According to DD-r2SCANH with spin-orbit coupling, Cs5RbPtTe2 (Pm) has a theoretical band gap of 3.3 eV. According to DD-RSH-CAM with spin-orbit coupling, orthorhombic InGaN2 (indium gallium nitride) (No. 33) has a theoretical excess of the least direct gap over the band gap by DD-RSH-CAM of 0.00 eV. According to HSE, CaU2O2Cl10 (P-1) has a theoretical least direct gap of 3.19 eV and a theoretical band gap with spin-orbit coupling of 2.93 eV. According to r²SCAN, cubic Zn5Sn3P6Te2 (No. 217) has a density of 4.88 g/cm³, an energy above competing phases of 12 meV/atom and a cohesive energy of 2.96 eV/atom. At the r²SCAN level, triclinic TaW2MoTcO15 (No. 2) shows a mean surface energy of the equilibrium shape of 0.27 J/m², a share of the equilibrium shape on its main form of face of 69 %, a flatness of the equilibrium shape of 3.8, an elongation of the equilibrium shape of 1.32, a sphericity of the equilibrium shape of 0.62 and a formation energy of a 5 nm particle of -2.129 eV per atom. At the r²SCAN level, rhombohedral RbBe2(BO3)F2 (No. 155) shows a net magnetic moment of 0.0 μB per atom. According to r²SCAN, trigonal Ti2TaO2N (No. 152) has a density of 8.43 g/cm³, an energy above competing phases of 68 meV/atom, a cohesive energy of 6.93 eV/atom and a states at Fermi level of 0.11 per eV per atom. According to r²SCAN, triclinic Pb8Cr7OsO32 (lead chromium osmium oxide) (No. 1) has a formation energy of -1.7 eV per atom. At the r2SCAN+U level, Cu(HSO4)2 (P21/c) shows a volume of 11 Å³ per atom. According to r²SCAN, a neutral O vacancy in YIn2(BO3)3 (P-3c1) has a change of the net moment by a vacancy of 0.00 μB. At the HSE level, monoclinic Zn3In36CrN40 (zinc indium chromium nitride) (No. 6) shows a theoretical band gap of 0.9 eV. According to DD-r2SCANH with spin-orbit coupling, tetragonal LaAgAlTaO6 (No. 129) has a theoretical band gap of 5.3 eV.